Simulation summary

[PBEsol] TiMnGaC (P6₃mc, #186) (remark: doubtful): magnetic moment = 0.16 μB/atom
[PBEsol] BaCuMnSe3 (Cmcm), (110) surface, 11.4 Å film: magnetic moment = 0.67 μB/atom
[MS-B86bl] Co₃Cu (P4/mmm, #123), (110) facet, 8.7 Å thick: magnetic moment = 1.35 μB/atom
[r2SCAN] FePdMnNi (C2/m): magnetic moment = 1.83 μB/atom
[r2SCAN] Fe₂Pd₃Ni (C2/m, #12), (100) facet, 3.9 Å thick: magnetic moment = 1.52 μB/atom
[HLE17] MnRhPtAl (F-43m, #216), (110) facet, 8.6 Å thick: magnetic moment = 1.18 μB/atom
[OFR2] CrGa₂S₄ (P-3m1, #164): magnetic moment = 0.53 μB/atom
[r2SCAN] NbCo₃ (Pmmn, #59), (001) facet, 9.0 Å thick: magnetic moment = 0.64 μB/atom